Formula  Space group  Case  Functional  Surface formation energy [J/m2]
zircon-type LuVO4  I41/amd  (100) surface, 3.5 Å film  r2SCAN meta-GGA  0.8